At the PBE level, Al2LaO6Y [R32] (remark: doubtful: the cell and its end members may not have kept one structure) shows an energy relative to the composition-weighted average of LaAlO3 and YAlO3 in their R-3c forms of 14.74 meV per atom.